Within DFT-PBEsol, Sc5AlN6 (space group C2/m) (+2% biaxial strain in the (001) plane, other dimensions held) (remark: doubtful: the gap is so narrow that the bands may be crossed or inverted) is found to have a theoretical band gap of 0.08 eV.